DFT results

r²SCAN run on ScAgBa₂O₄ (P4/mmm), (001) face finished: work function Φ = 3.77 eV
r²SCAN run on MnGdB₄ (Pbam), (010) face finished: work function Φ = 4.16 eV
r²SCAN run on ZnSr (Pnma), (301) face finished: work function Φ = 2.89 eV
r²SCAN run on Zr₆ON₂ (Pnnm), (012) face finished: work function Φ = 3.13 eV
r²SCAN run on Cd₄Ag₅Li (P1̄), (122) face finished: work function Φ = 4.31 eV
r²SCAN run on NiLaBN (P4/nmm), (001) face, no spin finished: work function Φ = 2.11 eV
r²SCAN run on Al₂Ta (Pnma), (012) face finished: work function Φ = 4.30 eV
r²SCAN run on GaAgPd₂ (P4/mmm), (102) face finished: work function Φ = 4.74 eV
r²SCAN run on Ta4GaC3 (P63/mmc), (10-10) surface finished: work function Φ = 3.74 eV
r²SCAN run on TlHf₃ (I4/mmm), (112) face finished: work function Φ = 4.17 eV
r²SCAN run on Al₂Ru₂CaB (P4/mmm), (001) face finished: work function Φ = 2.67 eV
r²SCAN run on ScZnGa2 (P4/mmm), (110) surface finished: work function Φ = 4.05 eV
r²SCAN run on ZnRu₅V₄ (P4/mmm), (001) face finished: work function Φ = 4.29 eV
r²SCAN+rVV10 run on Al₇Ni₄La₃ (C2/m), (100) face, no spin finished: work function Φ = 3.13 eV
r²SCAN run on MnHf₂Si₂ (P4/mbm), (201) face finished: work function Φ = 4.36 eV
r²SCAN run on B2 nickel monosilicide, (111) face, no spin finished: work function Φ = 4.71 eV; vs experiment: NiSi (Pnma): work function 4.84 eV (approximate value)
r²SCAN+rVV10 run on La2ScSi2 (P4/mbm), (110) surface finished: work function Φ = 2.90 eV
r²SCAN run on Ir₂RuSi₂ (P3̄m1), (0001) face finished: work function Φ = 4.90 eV
r²SCAN run on Pt₈Pd (I4/mmm), (301) face finished: work function Φ = 5.66 eV
r²SCAN run on FeCdO₃ (Pnma), (100) face finished: work function Φ = 6.17 eV
r²SCAN run on Zr2Fe3Ge (P63/mmc), (0001) surface finished: work function Φ = 3.64 eV
r²SCAN run on Pt₃CaP (P4/nmm), (201) face finished: work function Φ = 4.53 eV
r²SCAN run on Mo₂W₃Nb₂ (R3̄m), (101̄1) face finished: work function Φ = 3.74 eV
PBEsol run on Hf₃C₂N (P3̄m1), (101̄3) face finished: work function Φ = 3.55 eV
r²SCAN+rVV10 run on hcp Hf (P63/mmc), (11-23) surface finished: work function Φ = 3.45 eV; vs experiment: Hf (hcp, P63/mmc): work function 3.9 eV (photoemission)
r²SCAN run on RhMg₂Gd (Cmcm), (010) face finished: work function Φ = 2.87 eV
r²SCAN run on Tc₂TiPa (Fm3̄m), (100) face finished: work function Φ = 3.49 eV
r²SCAN run on TiV4W (C2/m), (010) surface finished: work function Φ = 4.76 eV
r²SCAN run on Ti2MoGe6 (C222), (201) surface finished: work function Φ = 4.29 eV
PBEsol run on Au2TiAl (Fm-3m), (311) surface finished: work function Φ = 4.34 eV
r²SCAN run on RhZr (Cmcm), (131) face finished: work function Φ = 3.99 eV
r²SCAN run on NiNbB (Cmcm), (010) face, no spin finished: work function Φ = 4.96 eV